Q: What does transition-state theory on r2SCAN+rVV10 (no better than guessing on published processes) give for the initial uptake of bis(cyclopentadienyl)ruthenium with no inhibitor on wurtzite CoO(0001) with 5.7 bridging OH per nm² (a model of cobalt's native oxide) versus amorphous SiO2 with 4.1 OH per nm² (p_precursor = 10 Pa) (remark: this method missed its lab check on sticking probabilities; first steps on ideal surfaces, not a film's selectivity; one patch of a glass that a learned potential made; the slab has a lower form; this approach missed its lab check on selectivity; uptake on oxidised Co is rough)?
A: The log10 of the uptake rate on oxidised Co over that on SiO2 (150 °C) is 11.3, the log10 of the uptake rate on oxidised Co over that on SiO2 (250 °C) is 9.0 and the log10 of the uptake rate on oxidised Co over that on SiO2 (350 °C) is 7.4.